Relaxed structures from a DFT study of interstitial O near the interface of SiO2 on 4H-SiC(1-100)

They can include metastable forms and reference structures, such as a clean host or a free molecule. Learned potentials proposed many of the starting structures, and made any amorphous part.

A periodic cell (C160H8O139Si224), relaxed in HSE06:
531
Lattice="12.3112 10.0772 0 -12.3112 10.0772 0 -0.1149 0.7693 25.09" pbc="T T T"
Si -4.569 5.082 0.112
C 4.62 7.195 0.149
Si 4.532 5.282 0.184
C 7.764 7.073 0.199
C -7.881 7.222 0.232
C 1.515 7.186 0.229
H -9.314 10.04 0.219
H 3.037 10.037 0.179
Si -4.685 15.242 0.202
Si 4.511 15.397 0.205
Si 1.49 5.298 0.322
Si 1.465 15.375 0.333
C 1.421 17.264 0.26
Si -1.535 5.11 0.398
C -1.461 6.994 0.353
Si -1.57 15.221 0.378
C -1.592 17.112 0.396
C 6.12 14.705 1.01
Si 3.012 2.801 1.142
Si -3 7.754 1.131
Si 3.072 7.768 1.123
Si 6.168 7.775 1.054
Si 6.106 12.794 1.133
Si 3.025 12.875 1.128
C -3.164 14.611 1.147
C -6.237 14.654 1.065
Si -0.013 2.641 1.188
C -3.121 4.504 1.169
C 0.016 4.522 1.198
C 3.037 4.69 1.196
Si -9.368 7.781 1.175
Si 0.015 7.751 1.199
Si 9.199 7.757 1.215
Si -6.433 7.883 1.19
C -9.311 9.649 1.245
C -3.137 9.642 1.197
C -0.08 9.629 1.208
C 3.047 9.638 1.202
C 6.167 9.66 1.169
C 9.185 9.653 1.205
Si -0.025 12.719 1.167
Si -6.226 12.767 1.157
Si -3.134 12.765 1.236
C -0.018 14.607 1.193
C 3.027 14.761 1.205
Si -0.069 17.838 1.213
C -0.094 19.715 1.224
Si -3.11 2.673 1.262
C -6.227 9.722 1.253
Si 1.499 10.273 2.047
Si 4.595 10.294 2.025
C -7.785 12.214 2.031
C 1.527 12.165 2.032
C 4.557 12.2 2.002
C -1.561 2.068 2.103
C 1.523 2.093 2.059
Si -10.842 10.283 2.079
Si -7.78 10.333 2.082
Si -4.671 10.264 2.116
Si -1.597 10.258 2.107
Si 7.657 10.272 2.104
Si 10.713 10.258 2.124
C -4.684 12.16 2.08
C -1.576 12.152 2.081
C 7.629 12.169 2.078
Si -6.198 5.235 2.86
Si -3.128 5.21 2.921
Si 6.107 5.221 2.883
C -6.206 7.137 2.89
C -3.107 7.107 2.902
C 3.055 7.148 2.918
C 6.147 7.122 2.855
Si -3.138 15.286 2.928
Si -0.021 5.201 2.964
Si 3.045 5.261 2.958
C -0.017 7.101 2.955
Si -0.037 15.277 2.964
Si 3.032 15.336 2.964
C -3.113 17.183 2.963
C -0.042 17.178 2.969
C 3.016 17.224 2.956
Si 1.506 2.714 3.836
C -4.672 4.608 3.801
C -1.582 4.595 3.826
C 4.582 4.614 3.818
Si -4.651 7.744 3.796
Si -1.569 7.73 3.826
Si 7.656 7.738 3.82
Si -7.75 7.765 3.826
Si 1.517 7.752 3.832
Si 4.603 7.76 3.783
C 1.498 9.639 3.826
C -7.747 9.654 3.843
C 4.593 9.651 3.806
Si -7.753 12.804 3.818
Si -4.666 12.784 3.837
Si -1.577 12.779 3.84
Si 1.507 12.785 3.818
Si 4.569 12.798 3.797
Si 7.645 12.793 3.834
C -4.674 14.672 3.811
C -1.591 14.666 3.827
C 4.587 14.689 3.799
Si -1.572 2.707 3.852
C 1.514 4.602 3.856
C -10.831 9.641 3.853
C -4.653 9.626 3.864
C -1.582 9.618 3.86
C 7.661 9.628 3.857
C 10.724 9.62 3.876
C 1.503 14.674 3.854
Si -1.578 17.808 3.855
Si 1.486 17.829 3.858
Si -0.047 0.189 4.744
C -0.037 2.086 4.727
Si -9.286 10.271 4.73
Si -6.201 10.269 4.722
Si -3.114 10.26 4.741
Si -0.036 10.262 4.723
Si 3.045 10.268 4.699
Si 6.118 10.272 4.712
Si 9.193 10.263 4.745
C -9.277 12.166 4.717
C -6.208 12.162 4.697
C -3.118 12.156 4.722
C -0.035 12.158 4.711
C 3.041 12.164 4.697
C 6.107 12.166 4.692
C 9.192 12.163 4.723
Si -4.657 5.233 5.584
Si -1.578 5.228 5.6
Si 1.504 5.232 5.626
Si 4.584 5.237 5.591
C -7.73 7.128 5.596
C -4.647 7.123 5.578
C -1.573 7.118 5.603
C 1.51 7.126 5.613
C 4.594 7.132 5.574
C 7.66 7.121 5.595
Si -4.659 15.306 5.591
Si -1.582 15.302 5.604
Si 1.497 15.305 5.626
Si 4.584 15.309 5.583
C -1.575 17.192 5.624
C 1.497 17.199 5.632
Si -0.043 2.712 6.494
Si 3.034 2.712 6.483
C -3.113 4.599 6.481
C -0.048 4.601 6.502
C 3.049 4.602 6.502
Si -6.182 7.749 6.474
Si -3.11 7.746 6.487
Si -0.037 7.745 6.499
Si 3.055 7.748 6.485
Si 6.127 7.751 6.475
C -9.279 9.634 6.5
C -6.188 9.635 6.489
C -3.104 9.633 6.507
C -0.037 9.632 6.497
C 3.042 9.636 6.479
C 6.125 9.638 6.482
C 9.204 9.635 6.512
Si -6.194 12.785 6.463
Si -3.109 12.784 6.493
Si -0.042 12.784 6.483
Si 3.037 12.785 6.468
Si 6.118 12.787 6.459
Si 9.201 12.787 6.495
C -6.197 14.673 6.468
C -3.114 14.673 6.485
C -0.051 14.673 6.502
C 3.048 14.676 6.494
C 6.116 14.675 6.463
Si -3.113 17.823 6.498
Si -0.044 17.821 6.518
Si 3.044 17.822 6.502
C -0.043 19.71 6.514
C -7.73 12.157 7.33
C 4.582 12.159 7.323
C -1.57 2.092 7.4
C 1.488 2.083 7.365
Si -10.817 10.266 7.389
Si -7.731 10.262 7.362
Si -4.645 10.266 7.373
Si -1.565 10.267 7.396
Si 1.501 10.265 7.372
Si 4.583 10.264 7.353
Si 7.663 10.268 7.374
Si 10.741 10.27 7.405
C -4.654 12.158 7.352
C -1.567 12.166 7.394
C 1.491 12.159 7.353
C 7.656 12.161 7.353
C -6.169 7.119 8.242
C 6.139 7.12 8.243
Si -6.194 15.305 8.234
Si 6.118 15.305 8.231
Si -3.107 5.231 8.26
Si -0.055 5.229 8.283
Si 3.05 5.227 8.285
C -3.105 7.123 8.263
C -0.044 7.121 8.284
C 3.058 7.122 8.27
Si -3.108 15.307 8.263
Si -0.056 15.304 8.284
Si 3.049 15.301 8.282
C -3.107 17.2 8.271
C -0.046 17.196 8.298
C 3.055 17.195 8.281
Si 1.481 2.7 9.13
C -4.659 4.598 9.091
C 1.485 4.591 9.148
Si -7.692 7.733 9.144
Si -4.639 7.75 9.149
Si 1.508 7.745 9.149
Si 4.618 7.735 9.14
C -7.72 9.617 9.125
C -4.633 9.635 9.143
C 4.592 9.619 9.118
C 7.675 9.636 9.144
Si -7.723 12.784 9.079
Si -4.652 12.786 9.118
Si 1.481 12.776 9.122
Si 4.588 12.784 9.075
Si 7.658 12.788 9.119
C -4.66 14.674 9.093
C 1.484 14.666 9.146
Si -1.565 2.716 9.187
C -1.589 4.607 9.209
C 4.605 4.596 9.166
Si -1.585 7.75 9.181
Si 7.669 7.751 9.151
C -10.817 9.63 9.164
C -1.558 9.639 9.174
C 1.496 9.632 9.152
C 10.751 9.64 9.182
Si -1.564 12.791 9.182
C -1.589 14.683 9.209
C 4.605 14.673 9.163
Si -1.588 17.827 9.188
Si 1.506 17.821 9.16
C -9.264 12.124 9.908
C 3.047 12.125 9.903
Si -9.256 10.227 10.011
Si 3.056 10.229 10.002
Si -6.185 10.265 9.99
Si -3.097 10.275 10.043
Si 6.124 10.266 9.989
Si 9.211 10.276 10.047
C -6.205 12.148 9.951
C 6.104 12.149 9.95
C -3.119 12.157 10.012
C 9.19 12.159 10.017
C -0.02 2.099 10.109
Si -0.027 10.271 10.082
C -0.019 12.175 10.103
Si -0.028 20.349 10.091
Si -4.664 5.235 10.837
Si -4.664 15.313 10.837
Si 1.48 5.236 10.912
C -7.645 7.114 10.928
C -4.632 7.135 10.932
C 1.515 7.127 10.926
C 4.665 7.115 10.924
C 7.677 7.135 10.932
Si 1.479 15.313 10.913
C 1.515 17.203 10.934
Si 4.648 5.221 10.974
Si -1.597 5.257 11.014
C -1.604 7.151 10.988
Si -1.597 15.335 11.013
Si 4.647 15.298 10.973
C -1.604 17.229 10.992
Si -9.279 12.776 11.603
Si 3.032 12.777 11.598
C 3.032 4.587 11.732
Si -6.244 12.754 11.701
Si 6.065 12.753 11.701
C 3.032 14.665 11.732
C -3.193 4.564 11.775
Si 3.109 7.697 11.764
Si -6.135 7.807 11.829
Si -0.034 7.762 11.803
Si 6.173 7.806 11.826
C -9.237 9.568 11.792
C 3.072 9.569 11.784
C -6.173 9.679 11.754
C -3.089 9.697 11.833
C 6.136 9.68 11.754
C 9.219 9.698 11.835
Si -3.103 12.762 11.781
Si 9.206 12.763 11.787
C -6.103 14.626 11.846
C -3.191 14.641 11.771
C 6.206 14.626 11.844
Si -0.033 17.841 11.807
Si 3.11 17.773 11.771
Si -0.015 2.751 11.923
C -0.046 4.648 11.918
Si -3.139 7.821 11.869
C -0.02 9.626 11.881
Si -0.015 12.83 11.918
C -0.048 14.727 11.921
Si -3.141 17.898 11.868
C -0.018 19.704 11.888
Si -7.718 10.281 12.642
Si 4.589 10.281 12.638
C 1.613 12.13 12.644
C -7.797 12.17 12.576
C -4.708 12.199 12.621
C 4.512 12.17 12.573
C 7.6 12.199 12.626
C -1.579 2.087 12.71
C 1.615 2.051 12.652
Si -10.738 10.221 12.696
Si 1.57 10.224 12.682
Si -4.662 10.334 12.661
Si 7.645 10.332 12.665
C -1.578 12.166 12.705
Si -1.549 10.295 12.79
Si 10.761 10.292 12.79
O -3.618 4.944 13.127
O -3.61 15.016 13.124
O 3.284 6.923 13.213
O 3.281 17 13.222
O -0.079 7.098 13.302
O -0.077 17.18 13.305
Si 2.991 5.335 13.433
Si 2.986 15.411 13.436
O -5.922 7.512 13.458
O 6.384 7.506 13.454
O -3.34 7.572 13.501
Si -5.149 14.519 13.502
Si 7.153 14.524 13.503
O -3.342 17.642 13.496
Si 0.086 5.503 13.602
Si 0.081 15.587 13.606
H -1.65 2.479 13.733
H -1.647 12.559 13.728
O 2.125 2.532 13.928
O 2.122 12.605 13.923
O -4.993 12.909 13.86
O 7.311 12.914 13.862
H -7.675 9.833 14.048
H 4.627 9.832 14.044
Si -8.545 12.858 14.108
Si 3.762 12.856 14.106
O 1.568 5.252 14.176
O -10.558 9.718 14.227
O -4.699 9.733 14.177
O 1.737 9.725 14.215
O 7.607 9.724 14.179
O 1.562 15.325 14.177
O 4.006 4.405 14.305
Si -4.65 8.108 14.332
Si 7.658 8.097 14.326
O 4 14.479 14.306
O -1.482 9.842 14.367
O 10.829 9.827 14.362
O -5.675 5.122 14.837
O -0.906 5.068 14.793
O -5.649 15.193 14.842
O -0.918 15.181 14.805
O -8.1 12.16 15.467
O 4.207 12.16 15.466
O 2.807 7.741 15.72
Si 1.775 9 15.655
Si 1.788 19.075 15.673
O 2.811 17.81 15.763
O -4.644 7.84 15.927
O 7.674 7.815 15.917
O 0.25 8.528 15.947
Si -1.11 9.417 15.891
Si -1.107 19.483 15.885
O 0.26 18.606 15.955
Si -0.945 4.672 16.36
O 5.108 6.413 16.413
O -1.236 13.158 16.405
Si -0.946 14.75 16.361
Si -6.177 15.236 16.361
Si 6.128 15.234 16.366
O -1.273 3.091 16.457
O -7.213 6.404 16.458
O -2.339 8.683 16.605
O -2.327 18.728 16.594
Si -8.292 7.526 16.839
Si 4.021 7.528 16.785
O -9.996 10.083 16.769
O 2.303 10.084 16.75
O -0.774 10.687 16.813
O 11.519 10.689 16.791
Si -8.086 12.912 16.899
Si 4.224 12.911 16.899
O -6.803 13.863 16.937
O 5.513 13.855 16.942
O 4.655 9.028 17.036
O 2.982 3.848 17.082
O 0.479 4.914 17.13
O -2.149 5.46 17.066
O -7.648 9.025 17.071
O 2.984 13.93 17.081
O 0.477 14.997 17.132
O -2.16 15.484 17.108
O -4.854 5.26 17.223
Si -3.784 8.346 17.245
Si 8.536 8.326 17.229
O -4.863 15.333 17.245
Si -0.588 2.026 17.461
Si -0.577 12.118 17.451
O 0.964 2.409 17.681
Si -8.672 10.144 17.716
Si 3.628 10.139 17.693
O 0.971 12.498 17.708
Si 1.561 3.907 17.823
Si 1.567 14.001 17.829
O -8.091 11.646 17.91
O 4.208 11.639 17.905
Si -3.481 5.517 17.979
O -4.498 9.612 18.015
O 7.816 9.606 17.965
Si -3.495 15.582 18.012
O 3.317 7.098 18.18
O 3.32 17.194 18.246
O -3.609 7.12 18.326
O -3.608 17.193 18.328
O -1.226 2.133 18.93
O -1.253 12.28 18.901
O -3.38 4.328 19.09
O -9.028 9.603 19.201
O 3.272 9.573 19.17
O -3.428 14.425 19.161
O 1.846 4.293 19.363
O 1.861 14.415 19.36
Si 3.463 7.996 19.518
Si -4.225 10.18 19.546
Si 8.067 10.184 19.491
Si -8.884 8.028 19.584
O -2.642 9.791 19.632
O 9.639 9.784 19.626
O 7.924 11.84 19.733
O -4.37 11.839 19.819
O 4.96 7.757 20.051
O -0.34 8.238 20.127
O -7.398 7.774 20.16
Si -3.715 13.311 20.335
Si 8.586 13.3 20.256
O -0.537 18.277 20.322
Si -1.003 2.171 20.532
O 2.289 7.549 20.5
O 7.086 9.312 20.494
Si -0.975 12.274 20.497
O 2.169 17.726 20.503
O -5.208 9.305 20.55
Si -1.426 9.369 20.609
Si -1.586 19.458 20.747
Si 1.239 4.348 20.857
Si 1.255 14.452 20.856
O 0.204 3.119 21.02
O 0.468 5.777 20.995
Si 0.766 7.372 20.98
O -0.652 10.752 20.953
O 0.234 13.21 20.995
O 0.454 15.856 21.021
O -2.394 2.785 21.07
Si -6.138 8.065 21.136
Si 6.173 8.064 21.063
O 11.564 10.738 21.062
O -2.353 12.863 21.096
Si 0.678 17.46 21.059
O -5.278 6.698 21.316
O 6.984 6.674 21.278
O 7.779 14.232 21.337
O -4.48 14.243 21.462
O -2.237 8.766 21.839
O 9.744 8.942 21.946
O 2.447 4.151 21.953
O 2.464 14.265 21.95
Si -4.388 5.588 22.11
O -2.861 6.226 22.192
Si -4.474 15.708 22.19
O -3.038 16.487 22.389
O 0.691 7.947 22.474
O 5.463 8.348 22.483
O -6.853 8.331 22.559
O 0.626 17.989 22.573
Si -2.557 7.665 22.92
O -9.396 8.974 23.145
O 2.943 9.011 23.14
Si -2.907 17.961 23.084
Si 2.741 4.513 23.503
Si 2.749 14.623 23.503
Si 1.406 8.8 23.628
Si 4.485 8.937 23.604
O -4.829 5.325 23.658
O -3.917 8.045 23.695
Si -7.862 8.919 23.66
O -11.556 10.309 23.716
O 0.744 10.299 23.692
O 4.994 10.492 23.738
O -4.982 15.532 23.732
Si 1.387 18.875 23.667
O 4.092 5.418 23.77
O -7.374 10.482 23.789
O 4.084 15.549 23.779
O 1.458 5.43 23.913
O 8.021 8.232 23.915
O -4.699 10.934 23.925
O -1.845 10.896 23.917
O 10.489 10.941 23.919
O 7.654 10.979 23.882
O 1.452 15.515 23.922
O -1.388 7.953 24.026
H -1.645 5.435 24.084
H -1.625 15.577 24.059
O -1.651 18.195 24.085
Si -0.339 1.035 24.597
O 2.844 3.275 24.588
Si -0.351 11.097 24.579
Si -6.176 11.176 24.611
Si 6.18 11.202 24.568
Si -3.265 11.265 24.626
Si 9.071 11.28 24.63
O 2.865 13.371 24.57
O -0.099 2.65 24.8
O -0.123 12.715 24.781
O -6.367 12.793 24.775
O 5.965 12.809 24.755
O -3.241 12.886 24.827
O 9.091 12.897 24.847
C -4.334 7.726 25.002
O -5.579 8.284 25.042
